{"formula": "BeZn3SSe3", "sg": "P3m1", "xc": "r2SCAN+D4", "mean atomic volume [A^3/atom]": 20.4}
{"formula": "VGe2 (vanadium digermanide)", "sg": "I4/mmm", "xc": "DFT (PBEsol)", "elastic constant C13 [GPa]": 78.56, "elastic constant C33 [GPa]": 292.6, "elastic constant C44 [GPa]": 151.6, "VRH Poisson's ratio": 0.193, "polycrystalline longitudinal sound velocity [km/s]": 6.270, "polycrystalline shear wave velocity [km/s]": 3.867}
{"formula": "Ta2MoN3", "sg": "R32", "xc": "r2SCAN meta-GGA", "mean atomic volume [A^3/atom]": 10.5}
{"formula": "BeZnSi2Sb4", "sg": "I-4", "xc": "AK13", "mean electronic dielectric constant ε∞": 11.91, "long-wavelength index of refraction (isotropic average)": 3.451}
{"formula": "RhAuCu4", "sg": "F-43m", "xc": "HSE06 hybrid DFT", "lowest ω_opt(Γ) (< 0 if imaginary) [cm^-1]": 46.91}
{"formula": "ZnMoN2", "sg": "P63/mmc", "xc": "WC", "remark": "doubtful: the gap is so narrow that the bands may be inverted", "CBM effective mass [m_0]": 0.51}
{"formula": "Nb5Zn", "sg": "Cmmm", "xc": "HSE03", "calculated band gap Eg [eV]": 0.00}
{"formula": "Sc2In2Ga3N7", "sg": "R3m", "xc": "DFT (PBEsol)", "remark": "doubtful", "mean electronic dielectric constant ε∞": 9.752, "long-wavelength index of refraction (isotropic average)": 3.123}
{"formula": "ZrAgGa2", "sg": "P4/mmm", "case": "-1.5% biaxial strain in the (001) plane", "xc": "MS2", "mean density of states in a window of roughly ±0.2 eV centred on EF [states/eV per atom]": 0.350, "average Fermi velocity [10⁵ m/s]": 6.455}
{"formula": "Hf3BC3", "sg": "P4/mmm", "xc": "BLYP", "mean density of states in a window of roughly ±0.2 eV centred on EF [states/eV per atom]": 0.189}
{"formula": "Cu2SbPS8", "sg": "C2", "xc": "rVV10", "mean atomic volume [A^3/atom]": 24.8}
{"formula": "TiVW", "sg": "P3m1", "xc": "r2SCAN meta-GGA", "ab-plane ρ × λ [10⁻¹⁶ Ω m²]": 8.940, "c-axis resistivity–mean free path product [10⁻¹⁶ Ω m²]": 6.354}